First-principles data

## AuSb2GaTe5 (P3m1), neutral Ga vacancy, 36-atom cell
r²SCAN+rVV10 results
density of states within about 0.4 eV of the Fermi level: 0.453 states/eV per atom

## orthorhombic Hf₃TiSi₂Ge₂ (#69)
DFT-PBE results
volume: 17.8 Å³ per atom

## orthorhombic HfTiSn₂O₈ (#44)
DFT-HSE06 results
remark: doubtful: it includes the strain energy of another functional's geometry
energy of mixing from HfTi3O8 and HfSn3O8 in the Immm structure: 24.76 meV/atom

## monoclinic HfTi₂TaSi₈ (#6)
DFT-PBEsol results
density of states within about 0.4 eV of the Fermi level: 0.362 states/eV per atom

## LaYNb2O8 (C2), neutral Nb vacancy (site 2 of 2), 24-atom cell
DFT-PBEsol results
mean outward shift of the defect site's first shell of neighbours: 0.321 Å
largest shift of a host atom: 0.453 Å

## (101) tetragonal CuBi₂ surface (#140), 6.6 Å film
DFT-PBE results
remark: doubtful: it includes the strain energy of another functional's geometry
surface energy: 0.24 J/m²

## In, (001)-oriented film, about 11 Å thick, with Al for the outermost In
DFT-r2SCAN results
computed band gap: 0.00 eV

## orthorhombic TiOBr (#59)
SevenNet-0 (machine-learned potential) results
remark: doubtful: it includes the strain energy of another functional's geometry
energy of formation: -2.21 eV per atom

## orthorhombic ordered AlP₀.₄As₀.₆ (#44), neutral Al-on-As antisite defect (Al_As) (site 2 of 2), 30-atom cell
PBE+D3 results
remark: doubtful: the moment doesn't fit the electron count, so bands are partly filled on this k-mesh
net spin moment of the cell: 1.667 μB
largest spin moment on one atom: 0.158 μB

## TiSiC2 (P3m1), (11-20) surface, 6.5 Å film
DFT-HSE06 results
ionization potential: 4.65 eV

## WGeSi (C2/m)
DFT-r2SCAN results
density of states within about 0.4 eV of the Fermi level: 0.156 states/eV per atom

## hexagonal TaMoSe₄ (#187), neutral vacant Mo site (Va_Mo), under -0.75% of biaxial strain in the (0001) plane, 24-atom cell
optB88-vdW results
density of states within about 0.4 eV of the Fermi level: 0.703 states/eV per atom